Simulation summary

[r2SCAN meta-GGA] CTa2 (space group P-3m1), Cl in an interstitial position (Cl_i), most stable, Cl-for-C kick-out, Cl surrounded by 6 Ta, host C relaxed off lattice sites, μ_Cl from HCl with loss of H2 (remark: not checked against measurements; the lowest interstitial has a host atom off its site, which may take a high barrier to reach; in the undisturbed crystal it would dissolve less, bind to vacancies more strongly and perhaps move faster): dissolution energy neglecting zero-point vibrations = 5.65 eV, zero-point-corrected energy of solution ΔE_sol = 5.68 eV
[optB88-vdW//rev-vdW-DF2] Ru(PF3)5 on Ru(0001) with 5.7 preadsorbed NH per nm², cell cross-section 1.59 nm^2 (remark: the same calculation in rev-vdW-DF2 missed its lab check on clean surfaces): adsorption energy ΔE_ads (exothermic negative) = -0.84 eV, shift in adsorption energy vs. the clean surface (positive if weaker) = -0.10 eV